{"compound": "wurtzite BP", "space_group": "P6₃mc, hexagonal", "system": "interstitial copper atom, optimal growth conditions for forming the defect", "method": "r2SCAN with HSE06 band edges", "defect formation energy at the valence band maximum (q = +1) [eV]": 3.57, "defect formation energy at the valence band maximum (q = 0) [eV]": 5.22, "defect formation energy at the valence band maximum (q = -1) [eV]": 7.57}
{"compound": "LaTa₃O₉", "space_group": "C2/m, monoclinic", "system": "chlorine atom occupying an oxygen lattice site, most favourable growth environment for this defect, position 4i, (x, y, z) = (0.32, 0, 0.0)", "method": "r2SCAN with HSE06 band edges", "defect formation energy at the valence band maximum (q = +1) [eV]": -2.06, "defect formation energy at the valence band maximum (q = 0) [eV]": 1.73}
{"compound": "La₃YO₆", "space_group": "R3̄, rhombohedral", "system": "lanthanum vacancy defect, optimal growth conditions for forming the defect", "method": "r2SCAN with HSE06 band edges", "defect formation energy at the valence band maximum (q = +1) [eV]": 4.43, "defect formation energy at the valence band maximum (q = -1) [eV]": 6.93, "defect formation energy at the valence band maximum (q = -2) [eV]": 8.00, "defect formation energy at the valence band maximum (q = -3) [eV]": 9.73}
{"compound": "zinc blende BeSe", "system": "vanadium atom occupying a beryllium lattice site, optimal growth conditions for forming the defect", "method": "r2SCAN with HSE06 band edges", "defect formation energy at the valence band maximum (q = +2) [eV]": 0.60, "defect formation energy at the valence band maximum (q = +1) [eV]": 0.18, "defect formation energy at the valence band maximum (q = 0) [eV]": 1.87, "defect formation energy at the valence band maximum (q = -1) [eV]": 5.29, "defect formation energy at the valence band maximum (q = -2) [eV]": 9.62}
{"compound": "Cd₄Te₃Se", "space_group": "R3m, rhombohedral", "system": "interstitial tellurium, optimal growth conditions for forming the defect", "method": "r2SCAN+rVV10 with HSE06 band edges", "defect formation energy at the valence band maximum (q = +2) [eV]": 1.37, "defect formation energy at the valence band maximum (q = 0) [eV]": 1.45, "defect formation energy at the valence band maximum (q = -1) [eV]": 3.38}
{"compound": "BaLa₂ZnO₅", "space_group": "I4/mcm, tetragonal", "system": "oxygen vacancy defect, 4c site (0, 0, 0), most favorable growth conditions for this defect", "method": "r2SCAN with HSE06 band edges", "remark": "further charges may be stable", "defect formation energy at the valence band maximum (q = +2) [eV]": -4.13, "defect formation energy at the valence band maximum (q = +1) [eV]": -1.05, "defect formation energy at the valence band maximum (q = 0) [eV]": 1.78}
{"compound": "ScVO2(SeO3)2", "space_group": "P21/c", "system": "interstitial V, in the growth that favours it most", "method": "r2SCAN with HSE06 band edges", "defect formation energy at the valence band maximum (q = +5) [eV]": -3.14, "defect formation energy at the valence band maximum (q = +4) [eV]": -2.62, "defect formation energy at the valence band maximum (q = +3) [eV]": -1.51, "defect formation energy at the valence band maximum (q = +2) [eV]": -0.28, "defect formation energy at the valence band maximum (q = +1) [eV]": 2.25, "defect formation energy at the valence band maximum (q = 0) [eV]": 4.87}
{"compound": "Pb₂O₃", "space_group": "R3̄, rhombohedral", "system": "fluorine atom occupying an oxygen lattice site, host decomposition products as atomic reservoirs", "method": "r2SCAN+rVV10 with HSE06 band edges", "remark": "further charges may be stable", "defect formation energy at the valence band maximum (q = +1) [eV]": -0.47, "defect formation energy at the valence band maximum (q = -1) [eV]": 2.77}